Calculated properties

Zn2TiO4 (space group P4322) | LDA (remark: doubtful: it includes the strain energy of another functional's geometry) | formation energy: -2.39 eV per atom [expt.: formation enthalpy = -1649.8 kJ/mol, or -2.4427 eV/atom (tetragonal, 298 K)]
orthorhombic ZnHg3CdTe5 (space group Imm2, No. 44) | PBEsol | formation energy: -0.23 eV per atom
SmB2C2 (space group P4/mbm) | r2SCAN | formation energy: -0.56 eV per atom
Cs3RbPd2Se4 (space group Cm) | SevenNet-l3i5+D3(BJ) (machine-learned potential) | formation energy: -0.91 eV per atom
hexagonal AgAuSr (space group P-6m2, No. 187) | LDA | formation energy: -0.51 eV per atom
Ta4NbW3Ir2 (space group Amm2) | MACE-MPA-0 (machine-learned potential) | formation energy: -0.26 eV per atom
rhombohedral ZrKTe2 (space group R3m, No. 160) | MACE-MPA-0 (machine-learned potential) | formation energy: -1.00 eV per atom
triclinic SiGe3S4Se4 (space group P1, No. 1) | N12 (remark: doubtful: it includes the strain energy of another functional's geometry) | formation energy: -0.37 eV per atom
monoclinic Sc2CdMg3Li2Te8 (space group C2, No. 5) | r2SCAN (remark: doubtful: it includes the strain energy of another functional's geometry) | formation energy: -1.07 eV per atom
hexagonal Pd3NiCo12 (space group P-6m2, No. 187) | PET-OMat-S (machine-learned potential) | formation energy: 0.05 eV per atom
tetragonal Mn4UP2 (space group P4_2/mnm, No. 136) | LDA | formation energy: -0.66 eV per atom
tetragonal MnRaSbF (space group P4/nmm, No. 129) | HSE06 (remark: not the ground state; doubtful: it includes the strain energy of another functional's geometry) | formation energy: -1.83 eV per atom